Calculated properties

According to MS-PBEl, an atomically thin sheet of TiSTe (R-3m) (N = 3 layers) (remark: doubtful) has an electron work function of 4.5 eV. At the HSE06+D3(BJ) level, an atomically thin sheet of TaZr2Se6 (C2/m) (1L) shows an electron work function of 5.0 eV.